Calculated properties

| compound | space group | method | result |
|---|---|---|---|
| ZnBeSe2 | R3m | DFT (r2SCAN) | mean Zn Bader volume 13.9 Å³; mean Be Bader volume 2.6 Å³; mean Se Bader volume 31.7 Å³ |
| tetragonal BiNRhSr2 | P4/mmm, No. 123 | r²SCAN+rVV10 | mean Sr Bader volume 19.2 Å³; mean Rh Bader volume 25.6 Å³; mean Bi Bader volume 43.0 Å³; mean N Bader volume 14.3 Å³ |
| monoclinic CsH4Rh | C2/c, No. 15 | DFT (r2SCAN) | mean Cs Bader volume 40.4 Å³; mean Rh Bader volume 20.1 Å³; mean H Bader volume 8.8 Å³ |
| tetragonal Bi3Cl3O4Sr | I4mm, No. 107 | r²SCAN+rVV10 | mean Sr Bader volume 16.3 Å³; mean Bi Bader volume 19.5 Å³; mean O Bader volume 12.9 Å³; mean Cl Bader volume 26.8 Å³ |
| orthorhombic Am2BaS4 | Pnma, No. 62 | r²SCAN+rVV10 | mean Ba Bader volume 25.8 Å³; mean Am Bader volume 20.3 Å³; mean S Bader volume 29.3 Å³ |
| BiGa2SbO8 | Cmmm | DFT (r2SCAN) | mean Bi Bader volume 12.3 Å³; mean Ga Bader volume 7.2 Å³; mean Sb Bader volume 8.9 Å³; mean O Bader volume 12.4 Å³ |
| CrGeIrO6 | P42nm | r²SCAN+U | mean Cr Bader volume 7.3 Å³; mean Ge Bader volume 6.2 Å³; mean Ir Bader volume 11.3 Å³; mean O Bader volume 10.8 Å³ |
| monoclinic In5Mn2Ti4 | P2/m, No. 10 | DFT (r2SCAN) | mean Ti Bader volume 12.6 Å³; mean Mn Bader volume 17.5 Å³; mean In Bader volume 24.6 Å³ |
| cubic Bi5S8 | F-43m, No. 216 | r²SCAN+rVV10 | mean Bi Bader volume 23.2 Å³; mean S Bader volume 33.3 Å³ |
| La5Rh2Ge5 | C2/m | DFT (r2SCAN) | mean La Bader volume 23.2 Å³; mean Rh Bader volume 22.7 Å³; mean Ge Bader volume 27.5 Å³ |
| LaHgO2Br | P21/m | DFT (r2SCAN) | mean La Bader volume 19.6 Å³; mean Hg Bader volume 21.6 Å³; mean O Bader volume 13.8 Å³; mean Br Bader volume 33.6 Å³ |
| C14H12ClIN2O3 | P-1 | r²SCAN+rVV10 | mean C Bader volume 9.4 Å³; mean H Bader volume 5.6 Å³; mean O Bader volume 17.2 Å³; mean N Bader volume 13.6 Å³; mean I Bader volume 46.8 Å³; mean Cl Bader volume 29.0 Å³ |
| SrNi2Zn | R3m | DFT (r2SCAN) | mean Sr Bader volume 21.0 Å³; mean Ni Bader volume 19.1 Å³; mean Zn Bader volume 18.0 Å³ |
| cubic Ni4PtTi | F-43m, No. 216 | DFT (r2SCAN) | mean Ti Bader volume 9.3 Å³; mean Ni Bader volume 10.9 Å³; mean Pt Bader volume 18.7 Å³ |
| monoclinic AgCa3Mg | P21/m, No. 11 | DFT (r2SCAN) | mean Ca Bader volume 19.6 Å³; mean Mg Bader volume 64.4 Å³; mean Ag Bader volume 39.8 Å³ |
| monoclinic CoHf3In | P21/m, No. 11 | DFT (r2SCAN) | mean Hf Bader volume 17.8 Å³; mean Co Bader volume 19.3 Å³; mean In Bader volume 26.4 Å³ |
| monoclinic Br6Cd2CsLi | C2/c, No. 15 | r²SCAN+rVV10 | mean Cs Bader volume 37.9 Å³; mean Li Bader volume 4.2 Å³; mean Cd Bader volume 18.9 Å³; mean Br Bader volume 39.6 Å³ |
| monoclinic Au(H5O2)(NO3)4·H2O | C2/c, No. 15 | r²SCAN+rVV10 | mean Au Bader volume 16.3 Å³; mean N Bader volume 5.4 Å³; mean H Bader volume 1.6 Å³; mean O Bader volume 14.6 Å³ |
| orthorhombic Al2Fe3Ga | Pmmm, No. 47 | DFT (r2SCAN) | mean Fe Bader volume 15.7 Å³; mean Ga Bader volume 13.7 Å³; mean Al Bader volume 7.5 Å³ |
| tetragonal Rh2ScY | P4/mmm, No. 123 | DFT (r2SCAN) | mean Y Bader volume 13.7 Å³; mean Sc Bader volume 10.8 Å³; mean Rh Bader volume 24.2 Å³ |
| LiGa(PO4)F | P-1 | DFT (r2SCAN) | mean Li Bader volume 3.2 Å³; mean Ga Bader volume 6.6 Å³; mean P Bader volume 2.7 Å³; mean O Bader volume 14.6 Å³; mean F Bader volume 12.4 Å³ |
| orthorhombic Mg3Sn8Sr3 | Immm, No. 71 | DFT (r2SCAN) | mean Sr Bader volume 21.5 Å³; mean Mg Bader volume 11.3 Å³; mean Sn Bader volume 38.8 Å³ |
| rhombohedral Au4CaCuZn2 | R-3m, No. 166 | DFT (r2SCAN) | mean Ca Bader volume 13.8 Å³; mean Cu Bader volume 11.0 Å³; mean Au Bader volume 23.5 Å³; mean Zn Bader volume 13.0 Å³ |
| tetragonal Ni9ScV2 | P4/mmm, No. 123 | DFT (r2SCAN) | mean Sc Bader volume 9.2 Å³; mean V Bader volume 9.2 Å³; mean Ni Bader volume 12.1 Å³ |
| orthorhombic Au2Ir2Sc5 | Cmce, No. 64 | DFT (r2SCAN) | mean Sc Bader volume 11.2 Å³; mean Ir Bader volume 28.7 Å³; mean Au Bader volume 32.4 Å³ |
| orthorhombic Ag4Ca3Sn4 | Immm, No. 71 | DFT (r2SCAN) | mean Ca Bader volume 14.8 Å³; mean Ag Bader volume 24.6 Å³; mean Sn Bader volume 30.7 Å³ |
| orthorhombic FrHgLaSe3 | Cmcm, No. 63 | r²SCAN+rVV10 | mean Fr Bader volume 42.7 Å³; mean La Bader volume 21.8 Å³; mean Hg Bader volume 25.1 Å³; mean Se Bader volume 37.8 Å³ |
| hexagonal Mn4P3Zr2 | P-62m, No. 189 | DFT (r2SCAN) | mean Zr Bader volume 13.3 Å³; mean Mn Bader volume 11.5 Å³; mean P Bader volume 17.6 Å³ |
| monoclinic F6FeRa | C2/m, No. 12 | r²SCAN+U | mean Ra Bader volume 26.4 Å³; mean Fe Bader volume 6.3 Å³; mean F Bader volume 14.3 Å³ |
| monoclinic F8Ni2Sr | C2, No. 5 | r²SCAN+U | mean Sr Bader volume 17.2 Å³; mean Ni Bader volume 7.1 Å³; mean F Bader volume 13.1 Å³ |
| monoclinic N2Pr4Se3 | C2/c, No. 15 | DFT (r2SCAN) | mean Pr Bader volume 20.7 Å³; mean N Bader volume 17.6 Å³; mean Se Bader volume 35.1 Å³ |
| TaRhGe | P-6m2 | DFT (r2SCAN) | mean Ta Bader volume 13.8 Å³; mean Rh Bader volume 16.8 Å³; mean Ge Bader volume 14.9 Å³ |